compound, space group, case, theory, remark, on-site force constant of Cr (in any direction) [eV/Å²]
diamond-cubic Ge, Fd-3m, "interstitial Cr, charge +1, 5 unpaired electrons", GGA-PBEsol, "the host's gap nearly or wholly closes in this functional; rough, as an atom is too loosely held to be harmonic; sensitive to a small gap between the defect's levels", 3.1